First-principles data

[PET-OMat-S (machine-learned potential)] LiNa2H6 (P-62m, No. 189): volume per atom = 10 Å³/atom